DFT results

compound & space group & system & theory & remark & A$_{iso}$(¹⁷⁷Hf) [MHz] & dipolar ¹⁷⁷Hf hyperfine coupling constant T (A∥ = a$_{iso}$ + 2T) [MHz] \\
\hline
ferroelectric orthorhombic HfO$_{2}$ & - & H-N pair (H$_{\mathrm{i}}$–N$_{\mathrm{O}}$), charge -1, spin 1/2, on the O site with 3 Hf at a mean 2.10 Å, about C1 symmetry, nucleus: Hf with 6 O at 2.03 to 2.25 Å and 1 N at 2.17 Å, 3.53 Å from the atom with the most spin & DD-PBE0 on HSE06 geometries & hardly checked against measurements for such a metal; this charge is never the stable one; the electron may be partly the host's own; the orbital term is left out, and may be large; the isotropic part lacks core polarization & 17.2 & 0.41 \\
HfZrO$_{4}$ & Pc & W-Mg pair (W$_{\mathrm{Hf}}$–Mg$_{\mathrm{Hf}}$), polar orthorhombic phase, Hf and Zr in alternate (001) planes, charge -1, spin 1/2, about C1 symmetry, nucleus: Hf with 7 O at 2.03 to 2.26 Å, 3.81 Å from the atom with the most spin & PBEsol on HSE06 geometries & hardly checked against measurements for such a metal; the isotropic part lacks core polarization & 3.90 & 0.41 \\